Calculated properties

r²SCAN run on Au2 Ga1 La1 Si1(100) surface (P4/nmm), 4.3 Å film finished: computed bandgap energy = 0.00 eV
HSE run on BaCuO2 (P3121), (10-10) surface, 11.4 Å film (remark: doubtful: it includes the strain energy of another functional's geometry) finished: specific surface energy = 0.49 J m⁻²
GGA-PBEsol run on Fe1 S1 Se1(010) surface (P21/c), 5.5 Å film finished: work function Φ = 5.08 eV
optB86b-vdW run on orthorhombic dicobalt silicide, Fe dopant on a Si site (FeSi), 12.5% Fe finished: DOS within ~0.4 eV of EF = 0.992 states/eV per atom, spin polarisation near the Fermi level = -3.46 %, total spin magnetic moment of the cell = 8.8 μB, maximum site-projected spin moment = 2.359 μB
MACE-MPA-0 (machine-learned potential) run on B2 ScZn(110) surface (Pm-3m), 7.0 Å film finished: specific surface energy = 1.28 J m⁻²
HSEsol run on Al3 Cu8 Ru1 (P3m1), neutral Cu-site vacancy (VCu) (site 6 of 8), 36-atom cell finished: DOS within ~0.4 eV of EF = 0.297 states/eV per atom
SevenNet-0+D3(BJ) (machine-learned potential) run on Ga1 In3 Se4 (Pm) finished: GH = 12.99 GPa, modulus of elasticity (Hill average) = 34.32 GPa, Voigt-Reuss-Hill Poisson ratio ν_VRH = 0.321
r²SCAN run on Ge9 Si2 Sn1 (Cm), Ga dopant on a Ge site (GaGe) (site 4 of 9), 1 in 27 finished: substitutional energy = 0.12 eV
r2SCAN+SOC run on HfSb2 (Pnnm), (010) surface, 3.7 Å film (remark: doubtful: it includes the strain energy of another functional's geometry) finished: specific surface energy = 0.79 J m⁻²
r²SCAN run on In5 S1 Se2 Te2 (R3m) finished: mean atomic volume = 26.9 Å³ per atom
HISS run on Ca2 Ga1 Rh4 Sn3 (C222), Bi dopant on a Sn site (BiSn) (4-fold site), 1 in 9 finished: DOS within ~0.4 eV of EF = 0.352 states/eV per atom
r²SCAN run on Hf2 Ni1 Zr1 (P4/mmm), Ta dopant on a Hf site (TaHf), 1 in 16 finished: DOS within ~0.4 eV of EF = 0.917 states/eV per atom